Simulation summary

With DFT (r2SCAN), we obtain for the Sr16Bi7PdSc7HfO48 (11-1) surface (P-1, No. 2) (remark: may be polar) a surface energy σ of 1.3 J m⁻².
Calculations on the (110) surface of LiBiO3 (Pccn) with DFT (r2SCAN) yield a surface energy σ of 0.9 J m⁻².
Calculations on La10Ir23 intermetallic (P-3m1, No. 164) with DFT (r2SCAN) yield a ρ of 15.47 g/cm3, a decomposition energy ΔE_d (compound minus competing phases) of 35 meV/atom, a cohesion energy of 6.83 eV atom⁻¹ and a DOS at the Fermi level of 0.56 per eV per atom.
Calculations on copper magnesium cobalt oxide (Cu3Mg5CoO9) (P-1, No. 2) with hybrid DFT (HSE06) yield a ρ of 4.96 g/cm3 and a decomposition energy ΔE_d (compound minus competing phases) of 38 meV/atom.
Calculations on bismuth copper chloride (BiCuCl4) (P21/c, No. 14) with DFT (r2SCAN) yield an average volume per atom of 28 Å³/atom.
With DFT (r2SCAN), we obtain for chromium niobium sulfide (Cr3Nb9S16) (C2/m, No. 12) a shear elastic modulus of 59 GPa and an E-modulus of 147 GPa.
Calculations on titanium vanadium oxide (Ti2VO6) (P42/mnm, No. 136) with r2SCAN+U yield a heat of formation of -3.0 eV atom⁻¹.
Calculations on the (101) surface of K2NbO3Cl (I4mm) with DFT (r2SCAN) yield a surface energy σ of 0.5 J m⁻².